Simulation summary

With PBEsol, we obtain for La2LuScO6 in P-6m2 a directional harmonic mean hole mass ⟨1/m_h*⟩⁻¹ of 2.206 m0, a Voigt–Reuss–Hill shear modulus of 60.82 GPa, a Hill-averaged Young's modulus of 159.9 GPa, an elastic constant C11 of 225.3 GPa and an elastic constant C12 of 120.6 GPa.
With HISS, we obtain for the (11-20) surface of TiNbMo2N4 in P-6m2 (4.3 Å thick film) a N(E) within ~0.2 eV of E_F of 0.448 states/eV per atom.
Calculations on a neutral V_In center (3-fold site) in IrIn3 in Cmcm (in the indium-rich limit, using a cell of 24 atoms) with r2SCAN yield a defect formation energy of 1.45 eV.
With r2SCAN+SOC, we obtain for Co2Zr3Si4 in C2/m a N(E) within ~0.4 eV of E_F of 0.567 states/eV per atom.
Calculations on Co3Ni2Si10 in I4/mmm with r2SCAN+rVV10 yield an E_form of -0.44 eV/atom.
Calculations on a Fe_Pt center in Pt2Sn3 in P63/mmc (25% Fe doping) with MS-B86bl yield a N(E) within ~0.4 eV of E_F of 0.370 states/eV per atom, a spin polarization around the Fermi energy of -15.54 %, a M_tot per cell of 1.905 μB and a largest atomic spin magnetic moment of 1.982 μB.
Calculations on the (010) surface of La2IrPd in Amm2 (3.9 Å film) with r2SCAN yield an avg. NN distance r_NN of 2.771 angstrom, a film thickness measured between the outermost atomic centers of 2.894 angstrom and a minimum distance between any two atoms of 2.726 angstrom.
With r2SCAN, we obtain for a neutral Au_Zr center in ZrAuGa in P3m1 (cell size N_atoms = 54) a mean outward NN displacement Δr around the defect of -0.004 angstrom and a maximum host-atom displacement Δr_max of 0.157 angstrom.
With r2SCAN+D3(BJ), we obtain for a neutral V_O center (5-fold site) in Ba2AgSbO6 in I4/m (50-atom cell, chemical potentials of the pure elements) a defect formation energy of 1.51 eV.
Calculations on a 2D slab of ScSbSe2Te in Cm (2L) with PET-OMat-S+D3(BJ) (machine-learned potential) yield an energy of cleavage of 0.40 J m⁻².
With r2SCAN, we obtain for Sr2Mn4SiGe3 in Amm2 a compression modulus of 61 GPa.
With PBEsol, we obtain for a neutral V_Pt center in MgPt4Pd4 in I4/mmm (cell size N_atoms = 27) a N(E) within ~0.4 eV of E_F of 1.088 states/eV per atom.
Calculations on a slab model of the (010) surface of HfCo6Zn5 (parent-cubic {110} orientation, thickness of about 12 Å, with replacement of the outermost zinc by lithium) with PBEsol yield a calculated energy band gap of 0.00 eV.
Calculations on Mo substituting for Nb (site 2 of 2) in Ti5Nb3CN7 in Cm (1 in 6) with r2SCAN yield a N(E) within ~0.4 eV of E_F of 0.391 states/eV per atom.
Calculations on a Na_Ti center in rock-salt TiC in Fm-3m (1 out of 16) with SevenNet-l3i5 (machine-learned potential) yield a substitutional energy of 7.29 eV.
Calculations on Rh8In in I4/mmm with MVS yield a N(E) within ~0.2 eV of E_F of 1.670 states/eV per atom.